Crystal & Space group & Case & Functional & Remark & Result \\
\hline
amorphous In-Ga-Zn-O (In:Ga:Zn = 5:1:3) & - & O atom (bonded to 1 Ga and 2 Zn at 1.85 to 1.95 Å), defect-free, quenched sample 1 & r2SCAN with semicore states & such values missed their lab check; a learned potential made the glass & quadrupole coupling C_Q of ¹⁷O 4.14 MHz \\
a-InGaZnO₄ at a low density of 4.75 g/cm³ & - & O atom (bonded to 2 In and 1 Zn; 2.77 Å from the defect) at an O vacancy holding two H (charge 0; as two H on metals; the missing O was bonded to 2 In and 1 Ga; nearest metals Ga at 1.7 Å, In at 2.0 Å, In at 2.4 Å, Ga at 3.3 Å and Zn at 3.8 Å) & DFT-r2SCAN & such values missed their lab check; a learned potential made the glass & quadrupole coupling C_Q of ¹⁷O 4.56 MHz; field-gradient asymmetry η 0.17 \\
diamond cubic silicon & - & Zn on a lattice site, charge 0, spin 1, about C3v symmetry, nucleus: Zn with 4 Si at 2.34 to 2.45 Å, part of the defect and with the most spin & DFT-HSE06 & the ground state is unsure; sensitive to the k-mesh; the isotropic part lacks core polarization & isotropic ⁶⁷Zn hyperfine coupling a -19.0 MHz; axial ⁶⁷Zn hyperfine coupling b (A∥ = a + 2b) -5.19 MHz \\
Lu-doped wurtzite AlN with Lu on 16.7% of cation sites & - & (0001) film at 0% biaxial strain, one quasi-random Al40Lu8N48 cell & DFT-PBEsol & not checked against measurements & lattice constant a 3.214 Å; lattice constant c 5.048 Å \\
gaseous POCl & - & name: chlorooxophosphorus & ωB97M-V//ωB97X-D3(BJ) & - & change in the cation's energy on relaxing from the neutral's geometry -0.19 eV; change in the anion's energy on relaxing from the neutral's geometry -0.31 eV \\
bulk monoclinic (P21/c) Hf0.5Zr0.5O2 & - & ordered alloy, clamped to the polar phase's lattice in its (001) plane, twofold axis a along the polar phase's long axis & HSE06 on r2SCAN+rVV10 geometries & not checked against measurements & theoretical band gap 5.48 eV \\
platinum (Pt) & Fm3̄m & suspended 0.58 nm diameter [111]-oriented nanowire, 12 atoms per repeat, 300 K, current along the wire & DFT-PBEsol & not checked against measurements; its moments gain little, and may vanish with more k-points & ballistic conductance 4.67 G₀; ballistic conductance per cross-sectional area 1.36 ×10¹⁵ S/m²; ratio to the bulk's ballistic conductance per area 0.646; ratio to the bulk's conductivity (at the same constant relaxation time) 0.309; share of the ballistic conductance in the majority spin channel 51 % \\
SiO₂-covered Si(001) strained by 1.5% in biaxial compression & - & O atom (bonded to 1 H at 0.96 Å and 1 Si at 1.61 Å with an angle of 120°; 5.4 Å into the amorphous SiO2 from the interface) in a stack & PBEsol ΔSCF on HSE06 geometries & atoms' shifts narrowly missed their lab check; one small model of the interface & core-level O 1s binding-energy shift (relative to the mean line inside the amorphous SiO2) -0.19 eV; initial-state part of the O 1s shift (relative to the mean line inside the amorphous SiO2) -0.51 eV; final-state (screening) part of the O 1s shift (relative to the mean line inside the amorphous SiO2) 0.32 eV \\
reaction Ir(cod)(Cp)* → Ir(cyclo[CCH2CH2CHCHCH2CH2CH])(Cp)* + H* on Ir(111) & - & cod: 1,5-cyclooctadiene & RPBE//rev-vdW-DF2 & the reactant is unbound in this method, so this means little & activation barrier from the adsorbed reactant 1.46 eV \\
clean TiN(100) & - & MoO2Cl2 adsorbed on a full inhibitor layer of pivalic acid (bound by tBuCOOH → C5H9O2* + ½ H2; 3.9 per nm²), less one molecule per cell,, 1.78 nm² cell & rev-vdW-DF2//r2SCAN+rVV10 & not checked against measurements; it binds more strongly between the inhibitors; the adsorbed precursor is ionized, so this holds only at about one per cell & molecular adsorption energy (negative if bound) -0.60 eV \\
gas-phase reaction HfCl3(NEt2) → HfHCl3 + EtN=CHMe & - & - & ωB97M(2)//PBE0-D3(BJ) & not checked against measurements & reaction enthalpy at 298 K 217.7 kJ/mol \\
the gas-phase dissociative ionization e⁻ + COBr → CBr + O⁺ + 2 e⁻ & - & - & r2SCAN-D4//ωB97X-D3(BJ) & not checked against measurements & thermochemical threshold energy at 0 K 21.36 eV \\